| crystal | space group | method | result |
|---|---|---|---|
| NaBa3Gd3Si6O20 | Ama2 | DFT-r2SCAN | density of states effective mass for electrons 25 m0; Nc at 300 K 3.1e+21 per cm³; E(next same-spin CB) − E(lowest CB) 0.01 eV; hole effective mass mh* 42 m0; density-of-states mass md* for holes 14 m0; effective valence band density of states (300 K) 1.3e+21 per cm³ |
| Ba3SmRu2O9 | P6_3/mmc | DFT-r2SCAN | density of states effective mass for electrons 2.4 m0; Nc at 300 K 9.1e+19 per cm³; E(next same-spin CB) − E(lowest CB) 0.06 eV; hole effective mass mh* 12 m0; density-of-states mass md* for holes 10 m0; effective valence band density of states (300 K) 8.4e+20 per cm³ |
| Ce2SnBr8 | C2/m | r²SCAN+rVV10 | density of states effective mass for electrons 34 m0; Nc at 300 K 5e+21 per cm³; E(next same-spin CB) − E(lowest CB) 0.00 eV; density-of-states mass md* for holes 23 m0; effective valence band density of states (300 K) 2.8e+21 per cm³; valence-band separation Ev1 − Ev2 within the VBM spin channel 0.00 eV |
| Cs4CaCd3Cl12 | Im-3m | r²SCAN+rVV10 | density of states effective mass for electrons 0.37 m0; Nc at 300 K 5.8e+18 per cm³; energy separation to the next conduction band 2.61 eV; hole effective mass mh* 0.99 m0; density-of-states mass md* for holes 0.91 m0; effective valence band density of states (300 K) 2.2e+19 per cm³ |
| C13H13NO5 | Pc | r²SCAN+rVV10 | density of states effective mass for electrons 5.7 m0; Nc at 300 K 3.4e+20 per cm³; energy separation to the next conduction band 0.00 eV; hole effective mass mh* 9.5 m0; density-of-states mass md* for holes 8.3 m0; effective valence band density of states (300 K) 6e+20 per cm³ |
| Cs3Zn(NO3)I4 | Pnma | r²SCAN+rVV10 | density of states effective mass for electrons 10 m0; Nc at 300 K 7.9e+20 per cm³; energy separation to the next conduction band 0.00 eV; hole effective mass mh* 2.7 m0; density-of-states mass md* for holes 2.6 m0; effective valence band density of states (300 K) 1e+20 per cm³ |
| natisite-type lithium titanium silicate | - | DFT-r2SCAN | density of states effective mass for electrons 4.9 m0; Nc at 300 K 2.7e+20 per cm³; energy separation to the next conduction band 0.00 eV; hole effective mass mh* 1.6 m0; density-of-states mass md* for holes 1.7 m0; effective valence band density of states (300 K) 5.5e+19 per cm³ |
| C10H17NO3S | P-1 | r²SCAN+rVV10 | density of states effective mass for electrons 3.9 m0; Nc at 300 K 2e+20 per cm³; energy separation to the next conduction band 0.03 eV; hole effective mass mh* 22 m0; density-of-states mass md* for holes 12 m0; effective valence band density of states (300 K) 1e+21 per cm³ |
| MgMn2(BO3)2 | R3 | r²SCAN+U | density of states effective mass for electrons 0.31 m0; Nc at 300 K 4.4e+18 per cm³; E(next same-spin CB) − E(lowest CB) 1.52 eV; energy of the opposite-spin conduction band minimum above the CBM 0.27 eV; hole effective mass mh* 5.5 m0; density-of-states mass md* for holes 7.7 m0 |
| Ca2AmSbO6 | Pc | DFT-r2SCAN | density of states effective mass for electrons 4.9 m0; Nc at 300 K 2.7e+20 per cm³; E(next same-spin CB) − E(lowest CB) 0.00 eV; energy of the opposite-spin conduction band minimum above the CBM 2.12 eV; hole effective mass mh* 37 m0; density-of-states mass md* for holes 13 m0 |
| Ba3SrBe2O6 | P-3m1 | DFT-r2SCAN | density of states effective mass for electrons 0.52 m0; Nc at 300 K 9.5e+18 per cm³; energy separation to the next conduction band 1.07 eV; hole effective mass mh* 1.7 m0; density-of-states mass md* for holes 2.5 m0; effective valence band density of states (300 K) 1e+20 per cm³ |
| Li2PdO2 | Immm | DFT-r2SCAN | density of states effective mass for electrons 2.1 m0; Nc at 300 K 7.4e+19 per cm³; energy separation to the next conduction band 3.86 eV; hole effective mass mh* 2.4 m0; density-of-states mass md* for holes 6.3 m0; effective valence band density of states (300 K) 4e+20 per cm³ |